According to harmonic transition-state theory on rev-vdW-DF2, the reaction (Cp)* → cyclo[CCHCHCHCH]* + H* on Ir(211) precovered with 5.5 O per nm² (1.09 nm² cell) (remark: this method missed its lab check on clean surfaces' barriers) has a decadic logarithm of the forward rate coefficient in s⁻¹ at 200 °C of 4.0, a decadic logarithm of the forward rate coefficient in s⁻¹ at 300 °C of 5.7, a decadic logarithm of the forward rate coefficient in s⁻¹ at 400 °C of 6.9 and a log10 of the reverse rate constant in s⁻¹ at 300 °C, per site at unit coverages of 6.2.
At the harmonic transition-state theory on RPBE//rev-vdW-DF2 level, the ligand-loss step Al(dmap)(CH3)2* → Al(CH3)2* + dmap* on the Al-terminated (100) facet of NiAl (dmap: 1-dimethylamino-2-propoxide) shows a decadic logarithm of the forward rate coefficient in s⁻¹ at 200 °C of 10.2, a decadic logarithm of the forward rate coefficient in s⁻¹ at 300 °C of 10.7, a decadic logarithm of the forward rate coefficient in s⁻¹ at 400 °C of 11.1, a log10 of the reverse rate constant in s⁻¹ at 300 °C, per site at unit coverages of 6.1 and a log10 of the reactive uptake coefficient per gas-surface collision at T = 300 °C of -4.3.
According to harmonic transition-state theory on optB88-vdW//rev-vdW-DF2, Mo(PF3)6* dissociation into Mo(PF3)5* and PF3* on O-precovered Mo(110) (6.8 O/nm²) (lateral cell area: 1.75 nm²) (remark: the same calculation in rev-vdW-DF2 missed its lab check on clean surfaces' barriers) has a decadic logarithm of the forward rate coefficient in s⁻¹ at 200 °C of -0.4, a decadic logarithm of the forward rate coefficient in s⁻¹ at 300 °C of 2.1, a decadic logarithm of the forward rate coefficient in s⁻¹ at 400 °C of 3.8 and a log10 of the probability of reaction per impinging gas molecule at 300 °C, provided the layer does not block it of -8.6.
At the harmonic transition-state theory on rev-vdW-DF2 level, CCF3* → CCF2* + F* on Rh(100) (remark: this method missed its lab check on barriers) shows a decadic logarithm of the forward rate coefficient in s⁻¹ at 200 °C of 3.1, a decadic logarithm of the forward rate coefficient in s⁻¹ at 300 °C of 4.9, a decadic logarithm of the forward rate coefficient in s⁻¹ at 400 °C of 6.2 and a log10 of the reverse rate constant in s⁻¹ at 300 °C, per site at unit coverages of 5.1.